Computed values

P replacing O (P<sub>O</sub>) in ilmenite-type lithium metaniobate (1 out of 24) was studied in r2SCAN+rVV10, where its net spin moment of the cell equals 1 μB and its largest spin moment on one atom equals 0.434 μB.